## hydroxylated monoclinic HfO2(-111), with 2.3 terminal OH and 2.3 bridging OH per nm², surface Hf atom (bonded to 6 O, and to Cl of the adsorbate; 1.8 Å below the adsorbate-free surface's top heavy atom; one of 2 alike) beside intact adsorbed InCl3, coverage 0.76 per nm²
r2SCAN+rVV10 results
distance from Hf to its nearest bonded O neighbour: 2.05 angstrom
length of the longest hafnium–oxygen bond: 2.28 angstrom
interatomic distance of the Hf-Cl bond (substrate to adsorbate): 2.71 angstrom